DFT results

When an N atom (in C6H14NSi; bonded to 2 C and Si; accepting an H bond from O) of the adsorbed product of the step O-H* + SiMe3(NC4H8) → O-SiMe2(NC4H8)* + CH4 on low-cristobalite SiO₂ (101) facet terminated by single silanols at 4.9/nm² (at a coverage of 0.61/nm²) is calculated with PBEsol ΔSCF on r2SCAN+rVV10 geometries (remark: not checked against measurements; the product may have lower forms), the core-level N 1s binding-energy shift (relative to N bonded to 2 C and Si in gaseous SiMe3(NC4H8)) is 0.93 eV.